Within r2SCAN+rVV10, tetragonal ordered Mg0.25Cd0.75Se(102) surface [I-42m] is found to have a surface energy σ of 0.52 J/m2.

Within r²SCAN, rhombohedral Al5Ag12Sr2(12-32) surface [R-3m] is found to have a surface energy σ of 1.00 J/m2.

Within r²SCAN, tetragonal Zn3Rh4Sb(114) surface [I4/mmm] is found to have a surface energy σ of 1.57 J/m2.

Within r²SCAN, the (10-11) surface of V3GaC2 [P63/mmc] is found to have a surface energy σ of 2.23 J/m2.

Within r2SCAN+rVV10, anti-bixbyite Mg3P2(111) surface is found to have a surface energy σ of 0.77 J/m2.

The (221) surface of Mo3Zn2N [P4132] was studied in r²SCAN, where its surface energy σ equals 2.20 J/m2.

monoclinic ZnCu2SiSeS3(111) surface [Cm] was studied in r²SCAN, where its surface energy σ equals 0.55 J/m2.

Within r²SCAN, monoclinic WBaN3(110) surface [C2/m] is found to have a surface energy σ of 0.66 J/m2.